## MgCd2Te3 (Cc, #9)
r²SCAN and r²SCAN+rVV10 results
εs: 9.2

## RbCd(CO3)F (P-6c2, #188)
r2SCAN results
remark: signs depend on the cell's orientation
electro-optic coefficient r22: -2.49 pm/V